Computed values

crystal & space group & case & functional & result \\
\hline
YNi$_2$Si$_2$ & #139 & (100) surface plane, 4.0 Å film & DFT-PBE & average distance from each atom to its closest neighbor 2.358 Å; height difference between the highest and lowest nuclei in the film 2.381 Å; shortest nearest-neighbor distance 2.273 Å \\
rhombohedral elemental antimony & - & (11$\bar{2}$0) surface plane, 19.5 Å film & DFT-PBEsol & average distance from each atom to its closest neighbor 2.866 Å; height difference between the highest and lowest nuclei in the film 16.95 Å; shortest nearest-neighbor distance 2.814 Å \\
Fe$_2$Ni & #139 & (110) surface plane, 8.6 Å film & DFT-PBEsol & average distance from each atom to its closest neighbor 2.425 Å; height difference between the highest and lowest nuclei in the film 6.872 Å; shortest nearest-neighbor distance 2.407 Å \\
tungsten mononitride (WN) & #186 & (10$\bar{1}$0) surface plane, 7.6 Å film & DFT-PBE & average distance from each atom to its closest neighbor 1.985 Å; height difference between the highest and lowest nuclei in the film 5.968 Å; shortest nearest-neighbor distance 1.930 Å \\
monoclinic indium(II) selenide & #12 & 2D slab, 3 layers & r²SCAN+D3(BJ) & average distance from each atom to its closest neighbor 2.665 Å; z$_{max}$ − z$_{min}$ of the atomic positions 12.69 Å; mean spacing of neighbouring layers 4.723 Å \\
AuPS$_4$ & #82 & (100) surface plane, 6.6 Å film & DFT-PBE & average distance from each atom to its closest neighbor 2.119 Å; height difference between the highest and lowest nuclei in the film 5.496 Å; shortest nearest-neighbor distance 2.057 Å \\
yttrium(III) nitride (YN) & - & (001)-cut slab, about 15 Å thick, with Sc for the outermost Y & DFT-PBEsol & average distance from each atom to its closest neighbor 2.270 Å; z$_{max}$ − z$_{min}$ of the atomic positions 11.80 Å; distance from a substituent to the closest unsubstituted atom of the slab 2.154 Å \\
Nb2WCN2 & Amm2 & (010) face, 17.7 Å thin film & DFT-PBE & average distance from each atom to its closest neighbor 2.186 Å; height difference between the highest and lowest nuclei in the film 16.08 Å; shortest nearest-neighbor distance 2.099 Å \\
Ni3Ga & Pm-3m & (111) surface, 8.1 Å film & DFT-PBEsol & average distance from each atom to its closest neighbor 2.453 Å; height difference between the highest and lowest nuclei in the film 6.293 Å; shortest nearest-neighbor distance 2.442 Å \\
TaNSe & #14 & (010) surface plane, 8.6 Å film & DFT (LDA) & average distance from each atom to its closest neighbor 2.169 Å; height difference between the highest and lowest nuclei in the film 8.644 Å; shortest nearest-neighbor distance 1.869 Å \\
HfSi$_2$C$_3$ & #36 & (110) surface plane, 9.9 Å film & DFT-r2SCAN & average distance from each atom to its closest neighbor 1.891 Å; height difference between the highest and lowest nuclei in the film 8.413 Å; shortest nearest-neighbor distance 1.775 Å \\
VNbO$_4$ & #109 & (110) surface plane, 9.4 Å film & DFT-r2SCAN & average distance from each atom to its closest neighbor 1.899 Å; height difference between the highest and lowest nuclei in the film 9.161 Å; shortest nearest-neighbor distance 1.836 Å \\
Ti$_3$CN$_2$ & #164 & (10$\bar{1}$0) surface plane, 5.2 Å film & DFT-PBEsol & average distance from each atom to its closest neighbor 1.922 Å; height difference between the highest and lowest nuclei in the film 3.972 Å; shortest nearest-neighbor distance 1.890 Å \\
Al5PAs4 & Imm2 & (100) surface, 6.0 Å film & DFT-PBE & average distance from each atom to its closest neighbor 2.425 Å; height difference between the highest and lowest nuclei in the film 4.527 Å; shortest nearest-neighbor distance 2.339 Å \\
PdNiSi$_2$ & #31 & (010) surface plane, 16.1 Å film & DFT-PBEsol & average distance from each atom to its closest neighbor 2.330 Å; height difference between the highest and lowest nuclei in the film 14.93 Å; shortest nearest-neighbor distance 2.252 Å \\
TaMo & #65 & (100) surface plane, 8.0 Å film & DFT-PBEsol & average distance from each atom to its closest neighbor 2.651 Å; height difference between the highest and lowest nuclei in the film 6.236 Å; shortest nearest-neighbor distance 2.593 Å \\